- MgIn2O2Cl4 (C2/m), gap: HSE06, wavelength: 589, thickness: 500: r2SCAN with independent particles and HSE06's gap electronic permittivity by independent particles 3.31
- rhombohedral CsGeCl3 (No. 160), gap: HSE06, wavelength: 589, thickness: 500: r2SCAN+rVV10 with independent particles and HSE06's gap electronic permittivity by independent particles 4.04
- CsSrH3 (Pm-3m), gap: HSE06, wavelength: 589, thickness: 500: r2SCAN+rVV10 with independent particles and HSE06's gap electronic permittivity by independent particles 2.97
- ScAlCO (No. 186), gap: HSE06, wavelength: 589, thickness: 500: r2SCAN+rVV10 with independent particles and HSE06's gap electronic permittivity by independent particles 6.48
- ScInF6 (R-3), gap: HSE06, wavelength: 589, thickness: 500: r2SCAN+rVV10 with independent particles and HSE06's gap electronic permittivity by independent particles 2.19
- LaBi2O4I (No. 123), gap: HSE06, wavelength: 589, thickness: 500: r2SCAN+D4 with independent particles and HSE06's gap electronic permittivity by independent particles 5.93